Calculated properties

AuTeBr7 (No. 2) by r2SCAN+rVV10 -> mean atomic volume 32.8 Å³ per atom
Co2BiTe (P-6m2) by r²SCAN -> mean atomic volume 19.4 Å³ per atom
Tb2PdAg (No. 225) by PBE -> mean atomic volume 23.1 Å³ per atom
K2Cu3Te3 (No. 129) by r²SCAN -> mean atomic volume 26.4 Å³ per atom